First-principles data

Crystal; System; Functional; Remark; A_iso(²⁹Si) [MHz]; Axial spin-dipolar term b of the ²⁹Si A-tensor (A∥ = a_iso + 2b) [MHz]
Si; interstitial Cu atom paired with a substitutional Zn atom, charge 0, spin 1/2, about Cs symmetry, nucleus: Si with 4 Si at 2.35 to 2.36 Å, 3.86 Å from the atom with the most spin, mean of 2 alike; HSE06; the isotropic part lacks core polarization; -9.94; -3.84